When a free-standing brookite TiO2(100) slab with 8 cation layers (pristine surface, indexed using lattice parameters 9.2, 5.4 and 5.1 Å) is calculated with r2SCAN+rVV10 (remark: not checked against measurements; the k-mesh can miss a band edge), the mean ionization potential (IP) of the top and bottom surfaces is 8.04 eV, the mean electron affinity of the two faces is 5.35 eV and the calculated band gap E_g (counting any surface states) is 2.70 eV.
When the reaction SiMe2(NMe2)2 → SiMe2(NMe2)* + NMe2* (SiMe2(NMe2)2 = bis(dimethylamino)dimethylsilane) on amorphous WO3 with 4.1 OH/nm² (model of the native oxide on W) (surface cell area 1.46 nm²) is calculated with HSE06-D3(BJ)//r2SCAN+rVV10 (remark: r2SCAN+rVV10 missed its lab check on barriers; one patch of a glass that a learned potential made), the activation barrier relative to the adsorbed state is 0.67 eV and the TS energy relative to separated reactants is -0.31 eV.
When oxygen vacancy with incorporated hydrogen near the interface between amorphous HfO2 and the amorphous InGaZn4O7 beneath it (at a depth of 1.8 Å in amorphous InGaZn4O7 from interface 1) is calculated with HSE06 (remark: one site in one model; the passivant doesn't stay bonded at the defect), the spin-only total magnetic moment of the supercell, charge state +2 is 1 Bohr magnetons, the H–O bond length, the shortest bond of the H atom, in charge state +2 is 1.014 Å, the IAO charge of the H atom, charge state +2 is 0.34 e and the Hirshfeld spin on the main spin-bearing atom, In, q = +2 is 0.28 Bohr magnetons.
When the (-1 -1 0)//(1 4 -3) asymmetric boundary (93°) in FeB-structured TiSi is calculated with PBEsol + Landauer transport (remark: the same calculation in r2SCAN missed its lab check on pure metals' clean boundaries; a lower structure may exist), the area-normalized resistance is 5.45 fΩ m², the mean electron reflection probability for incidence from the (-1 -1 0) grain is 58.1 %, the mean electron reflection probability for incidence from the (1 4 -3) grain is 58.4 % and the areal Landauer conductance is 0.1068 ×10¹⁵ S/m².
When a Zn atom (bonded to 4 O; 3.20 Å from the defect) at an O vacancy holding one H (charge +1; as H on metal; the missing O was bonded to 1 In and 2 Ga; nearest metals Ga at 1.8 Å, Ga at 2.0 Å, In at 2.5 Å, In at 3.2 Å and Zn at 3.2 Å) in a-InGaZnO4 (cooling rate 270 K/ps) is calculated with r2SCAN (remark: not checked against measurements; a learned potential made the glass; includes a lasting rearrangement of the glass; without the cell's charged background, about 0.2 eV higher per unit of positive charge; with the core hole its sign may differ), the initial-state contribution to the Zn 1s binding energy shift from the average over Zn atoms in the defect-free film is 0.70 eV and the initial-state ΔBE(Zn 1s) vs. the same atom without the defect is 0.97 eV.
When a single Co_ad on Si(111) with all top-layer Si atoms singly H-terminated is calculated with HSE06+D3(BJ)//r2SCAN+rVV10 (remark: the same calculation in r2SCAN+rVV10 missed its lab check on metal adatoms; the adatom is metastable, as it's lower once it enters or rearranges the surface; it lies within the top layers, so is no ordinary adatom), the atomic adsorption energy with respect to the isolated atom (negative means binding) is -2.126 eV.
When cubic Laves phase Be2Cu (single-crystalline, (111) top surface, I ∥ [10-1], specularity parameter p = 0 at all surfaces) is calculated with r2SCAN + a Boltzmann size-effect model (remark: not checked against measurements; its bulk resistivity comes from a calculation that missed its lab check), the electrical resistivity as a 5 nm thin film at 295 K is 13.8 μΩ-cm, the electrical resistivity as a 10 nm thin film at 295 K is 9.78 μΩ-cm and the electrical resistivity as a 20 nm thin film at 295 K is 7.43 μΩ-cm.
When an interstitial Cu solute atom in hydrogenated amorphous silicon carbonitride SiCN:H (39% H) (ε_F = E_g/2, referenced to the VBM) is calculated with PBEsol on r2SCAN geometries (remark: not checked against measurements; the glass is a bond-switching model; no lower charge was tried), the most stable charge state is 1 e.
When interstitial In in HfO2 in Pca21 (in the lowest form on its migration path) is calculated with PBEsol (remark: depends on the cell's size; not checked against measurements), the lowest eigenvalue of the elastic dipole tensor in charge state +3, with the Fermi level at the VBM (positive for lattice expansion) is 23.7 eV, the P_2 (principal elastic dipole components ordered P_1 ≤ P_2 ≤ P_3, positive = expansive), q = +3, E_F = E_VBM is 27.8 eV and the P_max(q = +3, E_F = E_VBM), largest eigenvalue of the elastic dipole tensor (positive = expansion) is 43.6 eV.
We ran r2SCAN+rVV10 on Ni_2/O-TiN(111) (full O layer on the next N sites) (energetically best arrangement flat on the substrate) (remark: an idealized termination) and found that its shortest intracluster Ni–Ni distance is 2.26 Å, its shortest bond length to surface O is 1.89 Å, its Q_Bader of the cluster is 1.11 e, its μ_spin(cluster), Hirshfeld is 3.2 Bohr magnetons and its cluster–support adhesion energy, E_adh (gas-phase cluster fixed in the adsorbed geometry as reference, positive for binding) is 3.02 eV.
We ran r2SCAN-D4/SMD//B3LYP-D4 with no outer waters on the aqueous conversion of [Cu(NH3)4(H2O)2]²⁺ (octahedral, doublet) to [Cu(NH3)4(H2O)]²⁺ (square pyramidal, doublet) (atom balance closed with H2O(liq)) (remark: not checked against measurements) and found that its standard Gibbs energy change (ΔG°, 25 °C) is -6.9 kJ mol⁻¹.
When the gas-phase reaction TiCl3(NHiPr) → TiCl3 + NHiPr is calculated with a collision-limit estimate on ωB97M(2)//PBE0-D3(BJ) (remark: not checked against measurements), the log10(k∞,max/s⁻¹) at 200 °C is -17.3, the log10(k∞,max/s⁻¹) at 300 °C is -10.8 and the log10(k∞,max/s⁻¹) at 400 °C is -6.2.
When tetragonal Hf0.5Zr0.5O2:Ge (P42/nmc, Ge at 6.25% of cations) (stress-free, Hf15Zr15Ge2O64 SQS supercell, one configuration) is calculated with r2SCAN+rVV10, the average effective coordination number of O is 3.0 and the mean bond distance of O to its bonded neighbours is 2.098 Å.
When one added water molecule (whole or as two hydroxyls) in amorphous In-Ga oxide (In:Ga = 1:2) (at a site beside a void where it rests at charge 0 as two hydroxyls, with O bonded to Ga at 1.85 Å, Ga at 1.87 Å, and O bonded to In at 2.18 Å, In at 2.22 Å, Ga at 2.25 Å) is calculated with HISS (remark: a learned potential made the glass; not checked against measurements, and a related check on crystals missed; one site in one model), the ΔE(molecule → 2 OH) is -0.38 eV.
We ran r2SCAN+rVV10 on the reaction H(g) → H(surface) on H-adsorbed Ni(111) (θ = 6.4 H/nm², initially adsorbate-free surface) (0.62 nm² supercell) (remark: this method missed its lab check) and found that its avg. reaction energy, zero to current coverage is -2.89 eV.
When an O atom (bonded to 1 In, 1 Ga and 2 Zn; 2.61 Å from the defect) at an O vacancy holding one H (charge -1; as H on metal; the missing O was bonded to 1 In, 1 Ga and 2 Zn; nearest metals Zn at 2.1 Å, In at 2.3 Å, Zn at 2.3 Å, Ga at 2.5 Å and Ga at 3.4 Å) in non-crystalline In–Ga–Zn oxide with [In]:[Ga]:[Zn] = 1:1:2 is calculated with HSE06 on r2SCAN geometries (remark: such values missed their lab check; a learned potential made the glass; metals trap two of the electrons, and in HSE06 such forms are almost never as stable as charge +1; includes a lasting rearrangement of the glass), the electric quadrupole coupling constant C_Q of the O-17 nucleus is 2.62 MHz.